Relaxed structures from a DFT study of Ga on Al's site next to interstitial H in Al2O3 (C2/m)

They can include metastable forms, forms that only their symmetry keeps from distorting, and reference structures, such as a clean host or a free molecule. Many lattices were held, and may come from another functional. Learned potentials proposed many of the starting structures, and made any amorphous part.

A supercell with the defect (75 Al, 1 Ga, 1 H and 114 O atoms, charge +1), relaxed in r2SCAN:
191
Lattice="1.3533 11.64 -5.4554 -10.4556 5.82 -5.4297 3.1978 7.275 10.8979" pbc="T T T"
Al -8.433 14.549 -9.277
Al -8.44 17.458 -9.282
O -8.023 11.636 -7.568
O -8.032 14.552 -7.569
O -8.054 17.468 -7.566
Al -5.221 13.097 -7.053
Al -5.214 16.006 -7.053
O -4.286 11.64 -6.766
O -4.281 14.551 -6.768
Al -2.442 14.55 -6.459
Al -8.34 10.183 -6.431
Al -8.337 13.09 -6.433
Al -8.343 15.996 -6.432
O -6.511 10.182 -5.796
O -0.605 11.636 -5.826
O -6.51 13.098 -5.801
O -6.508 16.013 -5.804
O -6.473 18.916 -5.807
O -8.5 8.726 -5.066
O -2.591 10.184 -5.082
O -8.497 11.638 -5.07
O -2.6 13.086 -5.098
O -8.498 14.556 -5.074
O -2.59 16.01 -5.096
Al -0.758 10.174 -4.472
Al -0.762 13.081 -4.513
Al -6.667 5.823 -4.436
Al -6.666 8.732 -4.437
Al -6.666 11.639 -4.439
Al -6.661 14.547 -4.443
Al -6.64 17.45 -4.434
Al -6.645 20.372 -4.434
O -4.822 8.733 -4.111
O 1.078 10.184 -4.133
O -4.823 11.641 -4.11
O 1.063 13.094 -4.105
O -4.818 14.553 -4.113
O -4.808 17.455 -4.112
Al -3.88 7.278 -3.829
Al -3.882 10.187 -3.83
Al -3.88 13.095 -3.831
Al -3.866 16.001 -3.83
O -1.111 14.54 -3.408
O -6.983 4.371 -3.301
O -6.98 7.279 -3.296
O -1.072 8.731 -3.319
O -6.987 10.183 -3.3
O -1.073 11.652 -3.338
O -6.983 13.097 -3.308
O -6.986 16.007 -3.307
O -6.972 18.911 -3.31
O -6.991 21.816 -3.306
O -3.475 4.367 -2.131
O -3.472 7.28 -2.123
O -3.456 10.197 -2.122
O -3.472 13.101 -2.114
O -3.456 15.992 -2.116
O -3.466 18.911 -2.121
Ga -0.763 14.625 -1.659
Al -0.66 5.811 -1.617
Al -6.53 7.28 -1.603
Al -0.664 8.705 -1.613
Al -6.571 10.187 -1.598
Al -0.746 11.561 -1.645
Al -6.586 13.095 -1.602
Al -6.581 16.008 -1.598
Al -0.679 17.498 -1.614
Al -6.566 18.913 -1.598
Al -6.57 21.822 -1.6
O 0.274 4.358 -1.324
O -5.621 5.817 -1.311
O 0.278 7.263 -1.324
O -5.616 8.743 -1.31
O 0.259 10.175 -1.328
O -5.639 11.644 -1.312
O -5.646 14.55 -1.313
O 0.291 16.066 -1.315
O -5.629 17.455 -1.317
O -5.628 20.369 -1.316
O 0.225 13.041 -1.176
Al -3.786 5.819 -0.994
Al -3.778 8.734 -0.986
Al -3.81 11.641 -0.983
Al 2.221 13.089 -1.005
Al -3.827 14.553 -0.977
Al -3.789 17.46 -0.983
Al -3.787 20.37 -0.988
O -1.958 2.905 -0.384
O -1.952 5.82 -0.367
O -1.95 8.735 -0.358
O -7.865 10.172 -0.351
O -1.959 17.453 -0.356
O -1.966 11.652 -0.349
O -7.869 13.094 -0.347
O -2.006 14.536 -0.299
H 0.022 13.069 -0.108
O -3.938 7.28 0.372
O -3.94 10.193 0.377
O 1.97 11.652 0.354
O -3.977 13.087 0.388
O 1.962 14.531 0.351
O -3.955 16.003 0.383
O -3.945 18.914 0.373
O -3.946 21.829 0.371
Al -2.109 4.384 0.958
Al -2.112 7.278 1.002
Al -2.108 10.181 1.009
Al -8.027 11.639 1.015
Al -2.19 13.095 1.032
Al -2.123 16.013 1.023
Al -2.118 18.92 1.005
O -0.22 13.093 1.212
O -0.278 4.363 1.326
O -0.272 7.271 1.324
O -6.166 8.726 1.339
O -0.259 10.188 1.322
O -6.19 11.628 1.338
O -6.189 14.553 1.337
O -0.269 15.999 1.323
O -6.178 17.463 1.337
O -0.277 18.917 1.318
O -6.174 20.37 1.335
Al 0.661 2.909 1.601
Al 0.669 5.817 1.609
Al -5.223 7.273 1.627
Al 0.671 8.72 1.61
Al -5.233 10.184 1.626
Al 0.715 11.605 1.635
Al -5.274 13.091 1.634
Al 0.708 14.584 1.632
Al -5.248 16.006 1.629
Al 0.662 17.467 1.607
Al -5.235 18.915 1.624
O -2.431 5.816 2.133
O -2.423 8.735 2.139
O -2.402 11.646 2.145
O -2.427 17.461 2.143
O -2.431 20.373 2.139
O -2.413 14.542 2.157
O 1.033 2.895 3.32
O 1.083 5.822 3.315
O 1.077 8.736 3.316
O -4.822 10.187 3.33
O 1.075 11.652 3.328
O -4.835 13.093 3.331
O 1.071 14.541 3.327
O -4.83 16 3.333
O 1.068 17.456 3.314
O 1.069 20.367 3.309
Al -2.023 8.745 3.848
Al -2.019 11.645 3.86
Al -2.018 14.553 3.867
Al -2.025 17.461 3.851
O -1.079 7.294 4.128
O -1.078 10.193 4.132
O -6.986 11.636 4.141
O -1.071 13.098 4.118
O -1.082 16.008 4.137
O -6.988 14.545 4.152
Al 0.749 18.914 4.444
Al 0.771 4.374 4.452
Al 0.761 7.28 4.451
Al 0.758 10.184 4.463
Al -5.144 11.638 4.469
Al 0.764 13.096 4.478
Al -5.145 14.548 4.47
Al 0.757 16.009 4.462
O -3.312 8.733 5.097
O 2.588 10.189 5.08
O -3.313 11.647 5.099
O 2.597 13.096 5.082
O -3.313 14.549 5.104
O 2.592 16.004 5.079
O 0.605 5.817 5.816
O 0.602 8.732 5.813
O 0.604 11.644 5.816
O -5.303 13.099 5.831
O 0.607 14.551 5.817
Al 2.429 8.731 6.441
Al 2.439 11.64 6.443
Al 2.443 14.547 6.444
Al -3.47 10.189 6.461
O -1.628 10.19 6.776
O -1.624 13.101 6.776
Al -0.692 8.733 7.06
Al -0.688 11.643 7.065
O 2.122 7.274 7.577
O 2.122 10.185 7.573
O 2.124 13.095 7.578
Al 2.532 7.271 9.28
Al 2.535 10.18 9.274

A supercell with the defect (39 Al, 1 Ga, 1 H and 60 O atoms, charge +1), relaxed in r2SCAN:
101
Lattice="4.5511 -7.275 5.4425 -4.5511 -7.275 -5.4425 2.7066 0 -10.9108" pbc="T T T"
Al -1.135 -7.24 -14.719
O -0.77 -7.284 -13.022
Al -1.079 -8.731 -11.872
Al -1.08 -5.816 -11.886
O 0.746 -11.641 -11.263
O 0.749 -8.729 -11.262
O 0.75 -5.822 -11.264
O 0.742 -2.902 -11.259
O -1.242 -7.276 -10.53
Al 0.596 -10.183 -9.901
Al 0.598 -7.278 -9.901
Al 0.599 -4.376 -9.9
O 2.488 -1.457 -9.698
O 2.443 -13.096 -9.582
O 2.438 -10.182 -9.581
O 2.441 -7.279 -9.58
O 2.449 -4.369 -9.581
Al 3.379 -11.632 -9.301
Al 3.386 -8.731 -9.301
Al -2.539 -7.272 -9.294
Al 3.386 -5.831 -9.297
Al 3.419 -2.948 -9.272
O 0.279 -11.638 -8.766
O 0.276 -8.73 -8.766
O 0.28 -5.823 -8.768
O 0.311 -2.908 -8.77
O 3.802 -11.638 -7.592
O 3.792 -8.727 -7.585
O -2.164 -7.288 -7.577
O 3.804 -5.827 -7.586
O 3.783 -2.904 -7.577
Al 0.69 -11.641 -7.063
Al 0.713 -8.733 -7.072
Al 0.687 -5.819 -7.064
Al 0.698 -2.915 -7.06
O 1.635 -13.091 -6.775
O 1.633 -10.191 -6.778
O 1.628 -7.271 -6.778
O 1.633 -4.37 -6.777
O 1.637 -1.458 -6.783
Al 3.458 -10.189 -6.452
Al -2.337 -8.734 -6.449
Al 3.446 -7.273 -6.448
Al -2.428 -5.808 -6.448
Al 3.469 -4.371 -6.44
O -0.61 -11.634 -5.823
O -0.578 -8.731 -5.819
O 5.256 -7.286 -5.769
O -0.608 -5.827 -5.819
O -0.6 -2.91 -5.824
O 3.317 -11.639 -5.09
O 3.287 -8.739 -5.084
O -2.592 -7.289 -5.093
O 3.307 -5.818 -5.086
O 3.309 -2.909 -5.087
Al -0.764 -4.37 -4.468
Al -0.755 -10.19 -4.449
Al 5.072 -8.734 -4.44
Al -0.755 -7.27 -4.448
Al 5.141 -5.812 -4.445
O 1.07 -13.094 -4.129
O 1.071 -10.195 -4.129
O 1.072 -7.271 -4.131
O 1.069 -4.362 -4.132
O 1.063 -1.452 -4.11
Al 2.011 -2.91 -3.85
Al 2.021 -11.643 -3.845
Al 1.993 -8.733 -3.841
Al 2.011 -5.816 -3.847
O -1.097 -11.643 -3.322
O -1.083 -8.73 -3.321
O 4.852 -7.284 -3.318
O -1.092 -5.82 -3.32
O -1.079 -2.894 -3.338
O 2.442 -11.637 -2.143
O 2.43 -8.731 -2.148
O 2.422 -5.815 -2.145
O 2.398 -2.901 -2.137
Al -0.684 -11.606 -1.615
Al -0.676 -8.725 -1.61
Al 5.252 -7.274 -1.615
Al -0.675 -5.838 -1.612
Al -0.748 -2.984 -1.646
O 0.292 -13.033 -1.317
O 0.27 -10.172 -1.332
O 0.271 -7.279 -1.331
O 0.252 -4.373 -1.332
O 0.225 -1.507 -1.175
Al 2.108 -10.182 -1.013
Al 2.11 -7.276 -1.017
Al 2.101 -4.372 -1.01
O 3.946 -7.273 -0.395
H 0.023 -1.481 -0.104
O 1.955 -8.737 0.34
O 1.952 -5.811 0.342
O 1.963 -11.637 0.357
O 1.963 -2.9 0.353
Al 3.788 -8.741 0.932
Al 3.789 -5.8 0.947
O 3.434 -7.282 2.034
Ga 3.793 -7.201 3.781

A supercell with the defect (39 Al, 1 Ga, 1 H and 60 O atoms, charge +1), relaxed in HSE06:
101
Lattice="4.5511 -7.275 5.4425 -4.5511 -7.275 -5.4425 2.7066 0 -10.9108" pbc="T T T"
Al -1.137 -7.242 -14.718
O -0.774 -7.284 -13.022
Al -1.08 -8.731 -11.873
Al -1.081 -5.816 -11.887
O 0.746 -11.641 -11.266
O 0.748 -8.729 -11.265
O 0.749 -5.822 -11.267
O 0.74 -2.903 -11.262
O -1.241 -7.276 -10.529
Al 0.596 -10.183 -9.902
Al 0.598 -7.278 -9.902
Al 0.599 -4.376 -9.9
O 2.49 -1.457 -9.7
O 2.443 -13.097 -9.582
O 2.438 -10.183 -9.581
O 2.441 -7.279 -9.582
O 2.449 -4.368 -9.582
Al 3.377 -11.633 -9.3
Al 3.384 -8.731 -9.301
Al -2.539 -7.273 -9.293
Al 3.383 -5.831 -9.297
Al 3.416 -2.947 -9.273
O 0.281 -11.638 -8.767
O 0.279 -8.73 -8.767
O 0.282 -5.822 -8.769
O 0.313 -2.906 -8.771
O 3.799 -11.638 -7.591
O 3.786 -8.728 -7.585
O -2.168 -7.289 -7.576
O 3.799 -5.827 -7.586
O 3.779 -2.903 -7.577
Al 0.691 -11.642 -7.064
Al 0.715 -8.732 -7.073
Al 0.688 -5.818 -7.065
Al 0.699 -2.914 -7.061
O 1.633 -13.091 -6.775
O 1.632 -10.192 -6.778
O 1.627 -7.27 -6.777
O 1.631 -4.369 -6.777
O 1.636 -1.457 -6.783
Al 3.456 -10.19 -6.453
Al -2.333 -8.734 -6.448
Al 3.444 -7.272 -6.449
Al -2.43 -5.809 -6.447
Al 3.468 -4.371 -6.441
O -0.609 -11.635 -5.824
O -0.577 -8.732 -5.821
O 5.257 -7.285 -5.777
O -0.608 -5.826 -5.821
O -0.6 -2.909 -5.826
O 3.316 -11.639 -5.088
O 3.288 -8.738 -5.083
O -2.59 -7.29 -5.09
O 3.307 -5.817 -5.085
O 3.309 -2.908 -5.085
Al -0.763 -4.37 -4.467
Al -0.753 -10.191 -4.447
Al 5.072 -8.733 -4.442
Al -0.753 -7.27 -4.447
Al 5.141 -5.812 -4.446
O 1.072 -13.094 -4.129
O 1.074 -10.195 -4.129
O 1.074 -7.271 -4.131
O 1.071 -4.362 -4.132
O 1.065 -1.453 -4.112
Al 2.02 -11.643 -3.844
Al 1.992 -8.733 -3.839
Al 2.01 -5.816 -3.846
Al 2.01 -2.91 -3.85
O -1.092 -11.643 -3.322
O -1.077 -8.73 -3.322
O 4.855 -7.284 -3.32
O -1.087 -5.82 -3.32
O -1.074 -2.894 -3.338
O 2.439 -11.638 -2.141
O 2.428 -8.73 -2.146
O 2.419 -5.814 -2.144
O 2.394 -2.9 -2.136
Al -0.68 -11.606 -1.614
Al -0.673 -8.725 -1.61
Al 5.253 -7.274 -1.616
Al -0.673 -5.839 -1.612
Al -0.748 -2.985 -1.646
O 0.289 -13.037 -1.317
O 0.27 -10.172 -1.331
O 0.271 -7.279 -1.33
O 0.252 -4.373 -1.331
O 0.218 -1.504 -1.171
Al 2.109 -10.182 -1.012
Al 2.11 -7.276 -1.017
Al 2.101 -4.372 -1.009
O 3.946 -7.273 -0.396
H 0.023 -1.482 -0.112
O 1.955 -8.736 0.343
O 1.952 -5.811 0.345
O 1.964 -11.638 0.36
O 1.964 -2.9 0.355
Al 3.788 -8.739 0.933
Al 3.789 -5.801 0.948
O 3.441 -7.282 2.04
Ga 3.795 -7.199 3.782

A supercell with the defect (39 Al, 1 Ga, 1 H and 60 O atoms, charge +1), relaxed in PBEsol:
101
Lattice="4.5511 -7.275 5.4425 -4.5511 -7.275 -5.4425 2.7066 0 -10.9108" pbc="T T T"
Al -1.119 -7.233 -14.714
O -0.751 -7.285 -13.016
Al -1.077 -8.731 -11.868
Al -1.077 -5.814 -11.884
O 0.748 -11.641 -11.255
O 0.751 -8.73 -11.253
O 0.752 -5.821 -11.256
O 0.745 -2.899 -11.249
O -1.243 -7.274 -10.537
Al 0.595 -10.183 -9.901
Al 0.597 -7.278 -9.901
Al 0.6 -4.375 -9.902
O 2.496 -1.457 -9.709
O 2.443 -13.095 -9.579
O 2.435 -10.181 -9.577
O 2.437 -7.28 -9.577
O 2.448 -4.369 -9.578
Al 3.386 -11.63 -9.298
Al 3.392 -8.731 -9.298
Al -2.535 -7.271 -9.293
Al 3.392 -5.833 -9.295
Al 3.435 -2.956 -9.267
O 0.261 -11.639 -8.769
O 0.255 -8.73 -8.769
O 0.262 -5.822 -8.771
O 0.298 -2.907 -8.773
O 3.824 -11.638 -7.588
O 3.81 -8.729 -7.581
O -2.145 -7.285 -7.577
O 3.821 -5.825 -7.583
O 3.803 -2.902 -7.571
Al 0.684 -11.641 -7.065
Al 0.707 -8.732 -7.074
Al 0.683 -5.819 -7.066
Al 0.694 -2.915 -7.061
O 1.639 -13.091 -6.777
O 1.636 -10.192 -6.781
O 1.632 -7.271 -6.781
O 1.637 -4.37 -6.779
O 1.642 -1.457 -6.79
Al 3.46 -10.189 -6.453
Al -2.348 -8.734 -6.454
Al 3.451 -7.273 -6.45
Al -2.428 -5.81 -6.45
Al 3.47 -4.372 -6.438
O -0.61 -11.634 -5.817
O -0.579 -8.731 -5.812
O 5.265 -7.287 -5.768
O -0.606 -5.827 -5.812
O -0.6 -2.91 -5.818
O 3.316 -11.637 -5.097
O 3.284 -8.737 -5.093
O -2.593 -7.288 -5.104
O 3.308 -5.821 -5.093
O 3.307 -2.909 -5.094
Al -0.758 -10.189 -4.454
Al -0.758 -7.271 -4.453
Al -0.767 -4.369 -4.469
Al 5.066 -8.734 -4.444
Al 5.143 -5.812 -4.448
O 1.064 -13.093 -4.126
O 1.067 -10.196 -4.128
O 1.067 -7.27 -4.129
O 1.064 -4.364 -4.13
O 1.058 -1.452 -4.107
Al 2.025 -11.643 -3.843
Al 1.994 -8.733 -3.839
Al 2.016 -5.817 -3.846
Al 2.014 -2.91 -3.85
O -1.122 -11.642 -3.327
O -1.106 -8.73 -3.326
O 4.841 -7.285 -3.323
O -1.117 -5.82 -3.325
O -1.099 -2.893 -3.343
O 2.461 -11.637 -2.141
O 2.45 -8.731 -2.146
O 2.442 -5.816 -2.144
O 2.416 -2.903 -2.137
Al -0.691 -11.611 -1.619
Al -0.682 -8.726 -1.614
Al 5.248 -7.273 -1.616
Al -0.681 -5.836 -1.617
Al -0.747 -2.974 -1.648
O 0.292 -13.039 -1.324
O 0.271 -10.175 -1.338
O 0.272 -7.279 -1.337
O 0.255 -4.371 -1.338
O 0.23 -1.503 -1.175
Al 2.109 -10.183 -1.014
Al 2.11 -7.276 -1.018
Al 2.101 -4.372 -1.012
O 3.947 -7.273 -0.385
H 0.016 -1.477 -0.04
O 1.96 -11.637 0.347
O 1.952 -8.736 0.331
O 1.949 -5.813 0.333
O 1.961 -2.901 0.342
Al 3.784 -8.739 0.934
Al 3.784 -5.802 0.949
O 3.411 -7.282 2.04
Ga 3.801 -7.211 3.781

A supercell with the defect (39 Al, 1 Ga, 1 H and 60 O atoms, charge +1), relaxed in RPBE:
101
Lattice="4.5511 -7.275 5.4425 -4.5511 -7.275 -5.4425 2.7066 0 -10.9108" pbc="T T T"
Al -1.126 -7.24 -14.715
O -0.734 -7.285 -13.021
Al -1.072 -8.731 -11.874
Al -1.071 -5.815 -11.889
O 0.754 -11.641 -11.251
O 0.756 -8.73 -11.25
O 0.758 -5.822 -11.253
O 0.747 -2.902 -11.246
O -1.247 -7.275 -10.538
Al 0.591 -10.182 -9.895
Al 0.594 -7.278 -9.895
Al 0.595 -4.376 -9.894
O 2.486 -1.458 -9.69
O 2.439 -13.096 -9.571
O 2.433 -10.182 -9.571
O 2.436 -7.28 -9.57
O 2.445 -4.369 -9.571
Al 3.386 -11.632 -9.297
Al 3.394 -8.731 -9.297
Al -2.534 -7.272 -9.293
Al 3.393 -5.832 -9.294
Al 3.428 -2.949 -9.269
O 0.245 -11.637 -8.762
O 0.24 -8.73 -8.762
O 0.246 -5.824 -8.765
O 0.279 -2.909 -8.765
O 3.841 -11.636 -7.592
O 3.827 -8.728 -7.585
O -2.131 -7.286 -7.581
O 3.84 -5.828 -7.586
O 3.82 -2.904 -7.576
Al 0.685 -11.641 -7.064
Al 0.71 -8.733 -7.073
Al 0.684 -5.819 -7.066
Al 0.696 -2.916 -7.061
O 1.643 -13.09 -6.781
O 1.64 -10.192 -6.786
O 1.635 -7.27 -6.785
O 1.641 -4.371 -6.784
O 1.646 -1.458 -6.793
Al 3.464 -10.189 -6.454
Al -2.333 -8.734 -6.456
Al -2.423 -5.809 -6.453
Al 3.453 -7.274 -6.449
Al 3.476 -4.372 -6.443
O -0.604 -11.633 -5.816
O -0.571 -8.731 -5.81
O 5.263 -7.286 -5.758
O -0.601 -5.827 -5.811
O -0.594 -2.911 -5.817
O 3.311 -11.639 -5.097
O 3.281 -8.738 -5.092
O -2.598 -7.288 -5.105
O 3.301 -5.818 -5.094
O 3.303 -2.908 -5.095
Al -0.771 -4.37 -4.465
Al -0.762 -10.19 -4.447
Al 5.07 -8.734 -4.433
Al -0.763 -7.271 -4.446
Al 5.136 -5.811 -4.439
O 1.061 -13.094 -4.121
O 1.064 -10.196 -4.122
O 1.064 -7.27 -4.123
O 1.061 -4.362 -4.126
O 1.054 -1.451 -4.098
Al 2.024 -11.644 -3.843
Al 1.995 -8.733 -3.839
Al 2.014 -5.816 -3.846
Al 2.014 -2.91 -3.85
O -1.135 -11.644 -3.322
O -1.12 -8.73 -3.321
O 4.82 -7.283 -3.314
O -1.13 -5.82 -3.319
O -1.114 -2.892 -3.34
O 2.466 -8.731 -2.152
O 2.477 -11.638 -2.146
O 2.455 -5.814 -2.149
O 2.43 -2.902 -2.142
Al -0.76 -2.984 -1.65
Al -0.691 -11.605 -1.618
Al -0.683 -8.725 -1.613
Al 5.251 -7.273 -1.616
Al -0.682 -5.838 -1.616
O 0.297 -13.031 -1.326
O 0.274 -10.171 -1.343
O 0.275 -7.279 -1.341
O 0.256 -4.371 -1.343
O 0.229 -1.509 -1.18
Al 2.114 -10.183 -1.02
Al 2.115 -7.276 -1.024
Al 2.104 -4.371 -1.016
O 3.953 -7.273 -0.387
H 0.024 -1.481 -0.104
O 1.956 -11.636 0.346
O 1.947 -8.737 0.327
O 1.944 -5.811 0.33
O 1.957 -2.902 0.341
Al 3.781 -8.74 0.932
Al 3.781 -5.8 0.948
O 3.39 -7.283 2.032
Ga 3.784 -7.197 3.774
